first intermediate in the aqueous cleavage of the Ge-Ge bond of Ge(GeH3)(OH)F-GeH3 (a cluster model of germanium) by OH⁻, 3 further explicit waters, etchant at 1 mol/L, associative path; at this point: adduct | B3LYP-D4/C-PCM | r(Ge–Ge_leaving) 2.438 Å